Simulation summary

compound, method, remark, result
"MoSe2, doped with 10^19.3 cm⁻³ Nb, grown at 800 °C with anion share 0.3", VASP (PBEsol), -, log₁₀ of the valence-band hole concentration in cm⁻³ 18.85; thermodynamic supersaturation -0.791 eV
"GaP with 10^19 beryllium dopant atoms per cubic centimetre, synthesized at 750 °C with the anion share set to 0.5", our DFT code (r2SCAN), -, log₁₀ of the valence-band hole concentration in cm⁻³ 19.00; thermodynamic supersaturation -0.357 eV
"GaAs with 10^18.1 beryllium dopant atoms per cubic centimetre, synthesized at 675 °C with the anion share set to 0.5", VASP (PBEsol), -, log₁₀ of the valence-band hole concentration in cm⁻³ 18.08; acceptor energy level 0.0202 eV; thermodynamic supersaturation -0.911 eV
"ZnTe with 10^17.5 arsenic dopant atoms per cubic centimetre, synthesized at 700 °C with the anion share set to 0", VASP (PBEsol), -, log₁₀ of the valence-band hole concentration in cm⁻³ 17.49; log10 of the number of compensating elementary charges per cm³ 12.55; thermodynamic supersaturation -1.03 eV
"Si with 5% Ge, doped with 10^18.78 cm⁻³ Ga, grown at 900 °C", VASP (PBEsol with hybrid band edges), -, log₁₀ of the valence-band hole concentration in cm⁻³ 18.68; log10 of the solubility limit in cm⁻³ 19.56; thermodynamic supersaturation -0.328 eV
"4H-SiC, doped with 10^20.25 cm⁻³ Al, grown at 2000 °C with anion share 1 and 10^−1 bar of hydrogen, annealed at 1200 °C", HSE06 defect energies in mass action, "hydrogen from H2 or its compound with the anion, whichever gives it the lower chemical potential", log₁₀ of the valence-band hole concentration in cm⁻³ 19.29; log10 of the number of compensating elementary charges per cm³ 17.55; thermodynamic supersaturation 0.147 eV
"Ga-doped GeSi (37% Si, [Ga] = 10^19.95 cm⁻³) grown at 650 °C", VASP (PBEsol with hybrid band edges), -, log₁₀ of the valence-band hole concentration in cm⁻³ 19.95; log10 of the solubility limit in cm⁻³ 20.00; thermodynamic supersaturation -0.0228 eV
"GaAs with 10^16.6 zinc dopant atoms per cubic centimetre, synthesized at 500 °C with the anion share set to 1", our DFT code (r2SCAN), -, log₁₀ of the valence-band hole concentration in cm⁻³ 16.59; acceptor energy level 0.0222 eV; log10 of the solubility limit in cm⁻³ 19.65; thermodynamic supersaturation -0.880 eV
"425 °C-annealed MoS2 with a WS2 content of 50% and niobium doping of 10^20.63 cm⁻³ (growth conditions: 900 °C, anion share 0.85, 10^−3.5 bar hydrogen)", HSE06 defect energies in mass action, "hydrogen from H2 or its compound with the anion, whichever gives it the lower chemical potential", log₁₀ of the valence-band hole concentration in cm⁻³ 20.63; log10 of the solubility limit in cm⁻³ 20.52; thermodynamic supersaturation 0.0681 eV
"ZnTe with 10^18.85 phosphorus dopant atoms per cubic centimetre, synthesized at 1000 °C with the anion share set to 0.7", our DFT code (r2SCAN), -, log₁₀ of the valence-band hole concentration in cm⁻³ 19.12; acceptor energy level 0.0447 eV; log10 of the number of compensating elementary charges per cm³ 12.08; thermodynamic supersaturation -0.486 eV
4H polytype of SiC containing 10^17.7 Al dopant atoms/cm³ after growth at 1800 °C with anion share 1, our DFT code (r2SCAN), -, log₁₀ of the valence-band hole concentration in cm⁻³ 17.24; log10 of the solubility limit in cm⁻³ 20.28; thermodynamic supersaturation -1.72 eV
"SnO, doped with 10^19.8 cm⁻³ Ga, grown at 400 °C with anion share 1 and 10^−3 bar of hydrogen", VASP (PBEsol with hybrid band edges), "hydrogen from H2 or its compound with the anion, whichever gives it the lower chemical potential", log₁₀ of the valence-band hole concentration in cm⁻³ 18.50; acceptor energy level 0.119 eV; log10 of the number of compensating elementary charges per cm³ 12.85; thermodynamic supersaturation 0.855 eV
"Si:Ga (N_Ga = 10^18.5 cm⁻³, T_growth = 1200 °C)", our DFT code (r2SCAN), -, log₁₀ of the valence-band hole concentration in cm⁻³ 18.38; acceptor energy level 0.0398 eV; log10 of the solubility limit in cm⁻³ 20.51
"MoS2 with 10^19 niobium dopant atoms per cubic centimetre, synthesized at 480 °C with the anion share set to 0", our DFT code (r2SCAN), -, log₁₀ of the valence-band hole concentration in cm⁻³ 18.46; acceptor energy level 0.0980 eV; thermodynamic supersaturation -0.115 eV
"annealed Ga-doped Ge (Ga content 10^15.1 cm⁻³, growth temperature 700 °C, hydrogen pressure during growth 10^−2 bar, annealing temperature 675 °C)", VASP (PBEsol with hybrid band edges), -, log₁₀ of the valence-band hole concentration in cm⁻³ 15.10; log10 of the solubility limit in cm⁻³ 20.49
"solid solution of 10 mol% GaAs in GaSb, Zn-doped at a level of 10^20.6 cm⁻³, after growth at 700 °C with anion share 0.8", our DFT code (r2SCAN), -, log₁₀ of the valence-band hole concentration in cm⁻³ 20.60